DFT results

As2 Ba1 Cr1 Ni1 [I$\bar{4}$m2], +3.6% biaxial strain parallel to (100), zero out-of-plane strain by r²SCAN+rVV10 (remark: doubtful) -> net magnetization 0.40 Bohr magnetons per atom